DFT results

Cr(110) on HfO2(100) (polar orthorhombic hafnia structure) / r2SCAN+rVV10 / separation between the metal and substrate slabs: 1.54 angstrom
Pb (001) on LaScO3 (001) (orthorhombic perovskite type) / r2SCAN+rVV10 / separation between the metal and substrate slabs: 2.54 angstrom